Calculated properties

We ran r2SCAN ΔSCF on r2SCAN+rVV10 geometries on a C atom (bonded to 3 C and Y; one of 3 alike) of intact adsorbed Y(EtCp)3 on (101)-oriented α-cristobalite SiO$_{2}$ with a single-silanol surface concentration of 4.9 × 10¹⁴ cm⁻² (coverage = 0.61/nm2) (remark: not checked against measurements) and found that its core-level C 1s binding-energy shift (relative to C bonded to 3 C and Y in gaseous Y(EtCp)3) is -0.50 eV, its initial-state part of the C 1s shift (relative to C bonded to 3 C and Y in gaseous Y(EtCp)3) is 0.10 eV and its final-state (screening) part of the C 1s shift (relative to C bonded to 3 C and Y in gaseous Y(EtCp)3) is -0.60 eV.

We ran r2SCAN ΔSCF on r2SCAN+rVV10 geometries on a C atom (bonded to H and 2 C; one of 4 alike) of intact adsorbed benzotriazole on bare (110) face of NiAl (coverage = 1.08/nm2) (remark: not checked against measurements) and found that its core-level C 1s binding-energy shift (relative to C bonded to H and 2 C in gaseous benzotriazole, a mean over 4 such atoms, after adding the adsorbate-free surface's work function) is -1.26 eV, its initial-state part of the C 1s shift (relative to C bonded to H and 2 C in gaseous benzotriazole, a mean over 4 such atoms, after adding the adsorbate-free surface's work function) is 1.45 eV and its final-state (screening) part of the C 1s shift (relative to C bonded to H and 2 C in gaseous benzotriazole, a mean over 4 such atoms, after adding the adsorbate-free surface's work function) is -2.71 eV.

We ran PBEsol ΔSCF on r2SCAN+rVV10 geometries on a C atom (in C6H19AlN3; bonded to 3 H and N; C-N 1.48 Å; one of 2 alike) of reacted Al(NMe2)3 (turned into C6H19AlN3 (with H from the slab, on O)) on Si(100)-(2×1) slab with one OH at the same end of every dimer in a row and one H at the opposite end (coverage = 0.85/nm2) (remark: not checked against measurements; the surface is metastable, as it has a lower form; other products may be lower) and found that its C 1s BE shift referenced to C with 3 H and one N as bonded neighbours in Al(NMe2)3 vapour is 0.04 eV.

We ran RPBE ΔSCF on r2SCAN+rVV10 geometries on a C atom (bonded to O and 3 C) of intact adsorbed tBuOH on uncovered (111) face of iridium (coverage = 0.98/nm2) (remark: not checked against measurements) and found that its core-level C 1s binding-energy shift (relative to C bonded to O and 3 C in gaseous tBuOH, after adding the adsorbate-free surface's work function) is -0.35 eV.

When a C atom (bonded to F and 2 C, and to N of the surface) of intact adsorbed hexafluorobutadiene on bare (0001) β-Si$_{3}$N$_{4}$ (coverage = 0.67/nm2) is calculated with r2SCAN ΔSCF on r2SCAN+rVV10 geometries (remark: not checked against measurements; the surface is metastable, as it has a lower form; at best metastable, as a reacted form is lower), the C 1s ΔBE relative to C bonded to 2 C and F in the isolated gas-phase C$_{4}$F$_{6}$ molecule is 0.69 eV, the initial-state part of the C 1s shift (relative to C bonded to 2 C and F in gaseous C4F6) is 2.18 eV and the final-state (screening) part of the C 1s shift (relative to C bonded to 2 C and F in gaseous C4F6) is -1.49 eV.

We ran PBEsol ΔSCF on r2SCAN+rVV10 geometries on a C atom (bonded to 3 H and N; C-N 1.45 Å; one of 2 alike) of intact adsorbed Hf(NEtMe)4 on fluorinated (-111) facet of m-HfO$_{2}$ (θ_F = 18.3 nm⁻²) (coverage = 0.76/nm2) (remark: not checked against measurements; the surface is metastable, as it has a lower form; a bond of the surface opens) and found that its C 1s binding-energy shift relative to gas-phase Hf(NEtMe)4 (C bonded to 3 H and N), averaged over 4 atoms of this kind is 1.12 eV.

We ran PBEsol ΔSCF on r2SCAN+rVV10 geometries on a C atom (bonded to 3 H and C; one of 4 alike) of intact adsorbed Hf(NEtMe)4 on uncovered (110) face of molybdenum (coverage = 0.65/nm2) (remark: not checked against measurements; a charge-transfer final state, so the main line may lie higher) and found that its core-level C 1s binding-energy shift (relative to C bonded to 3 H and C in gaseous Hf(NEtMe)4, after adding the adsorbate-free surface's work function) is -0.01 eV.

When a C atom (bonded to 3 H and C; C-C 1.52 Å; one of 2 alike) of intact adsorbed Ti(OiPr)4 on uncovered (111) face of copper (coverage = 0.67/nm2) is calculated with PBEsol ΔSCF on r2SCAN+rVV10 geometries (remark: not checked against measurements; the hole is probably overscreened in this small cell; a charge-transfer final state, so the main line may lie higher), the core-level C 1s binding-energy shift (relative to C bonded to 3 H and C in gaseous Ti(OiPr)4, after adding the adsorbate-free surface's work function) is 1.08 eV.

We ran r2SCAN ΔSCF on a titanium atom occupying a zirconium lattice site paired with a carbon atom occupying an oxygen lattice site in monoclinic ZrO$_{2}$ (space group P2$_{1}$/c, monoclinic) (charge +2, on the O site with 3 Zr at 2.05 to 2.16 Å, atom: C with 2 O at 1.47 to 1.49 Å, 1 Ti at 1.98 Å and 2 Zr at 2.43 to 2.79 Å, part of the defect) (remark: such values missed their lab check; less sure, as charge may have moved towards the hole) and found that its C 1s BE shift referenced to the C_i defect with charge +4 is -6.34 eV and its C 1s XPS shift due to final-state effects (referenced to interstitial carbon in the +4 charge state) is -1.05 eV.

When a C atom (in C3H9Si; bonded to 3 H and Si; one of 3 alike) of reacted SiMe3Cl (split into C3H9Si (on F) and Cl (on Zn)) on fluorinated ZnO(10-10) (wurtzite) with F at 11.9 per nm² (coverage = 0.75/nm2) is calculated with HSE06 ΔSCF on r2SCAN+rVV10 geometries (remark: not checked against measurements; the surface is metastable, as it has a lower form; other products may be lower), the core-level shift (CLS) of C 1s relative to the C atom with 3 H and one Si as nearest neighbors in the free Me3SiCl molecule is -0.08 eV.

When a C atom (bonded to O and Ni) of intact adsorbed Ni(CO)4 on clean NiSi(010) surface (indexed in Pnma with b as the shortest axis) (coverage = 0.89/nm2) is calculated with PBEsol ΔSCF on r2SCAN+rVV10 geometries (remark: not checked against measurements; the thin slab distorts; the surface is metastable, as it has a lower form; partly dissociated, with a bond stretched by over 18%; at best metastable, as a reacted form is lower), the C 1s CLS with the bare substrate's work function added, vs. gaseous Ni(CO)$_{4}$ (C site bonded to O and Ni) is -2.88 eV.

We ran PBEsol ΔSCF on r2SCAN+rVV10 geometries on a C atom (bonded to 2 H, C and S) of intact adsorbed EtSH on amorphous Ta$_{2}$O$_{5}$ surface at a coverage of 4.7 OH per nm² (coverage = 0.79/nm2) (remark: not checked against measurements; one small patch, and a learned potential made the glass; the surface is metastable, as it has a lower form) and found that its C 1s BE shift from C bonded to 2 H, C and S in gaseous EtSH is -1.14 eV.

We ran r2SCAN ΔSCF on r2SCAN+rVV10 geometries on a C atom (bonded to H, 2 C and Co; one of 5 alike) of intact adsorbed CoCp(CO)2 on bare (100) face of MgO (coverage = 0.71/nm2) (remark: not checked against measurements; less sure, as electrons probably drifted into a level that the hole pulls down) and found that its core-level C 1s binding-energy shift (relative to C bonded to H, 2 C and Co in gaseous CoCp(CO)2) is -0.37 eV and its final-state (screening) part of the C 1s shift (relative to C bonded to H, 2 C and Co in gaseous CoCp(CO)2) is -0.84 eV.

When a C atom (bonded to 3 H and C) of intact adsorbed EtOH on (0001) surface of AlN with three fluorine atoms for every four outermost aluminum atoms (coverage = 1.00/nm2) is calculated with r2SCAN ΔSCF on r2SCAN+rVV10 geometries (remark: not checked against measurements; the slab has an unscreened polarization field; a bond of the surface opens), the C 1s CLS vs. C bonded to 3 H and C in gas-phase ethanol is -0.02 eV, the initial-state part of the C 1s shift (relative to C bonded to 3 H and C in gaseous EtOH) is 0.93 eV and the final-state (screening) part of the C 1s shift (relative to C bonded to 3 H and C in gaseous EtOH) is -0.95 eV.

When a C atom (in C7H20NSi, which has no bond to the surface; bonded to 2 H, N and C; one of 2 alike) of reacted SiMe3(NEt2) (turned into C7H20NSi (with H from the slab, with no bond to the surface)) on hydroxylated anatase TiO$_{2}$(001) surface (4.7 terminal OH/nm²) (coverage = 0.78/nm2) is calculated with PBEsol ΔSCF on r2SCAN+rVV10 geometries (remark: not checked against measurements; the real surface's full reconstruction is left out; other products may be lower), the core-level C 1s binding-energy shift (relative to C bonded to 2 H, N and C in gaseous SiMe3(NEt2)) is 1.00 eV.

When a substitutional beryllium dopant paired with a substitutional arsenic dopant in diamond (C) (charge +1, atom: C with 3 C at 1.52 to 1.54 Å and 1 As at 1.84 Å, 1.8 Å from the defect) is calculated with HSE06 ΔSCF on r2SCAN geometries (remark: such values missed their lab check; one k-point can split like atoms by about 0.3 eV), the C 1s core-level shift relative to the perfect crystal is 0.29 eV.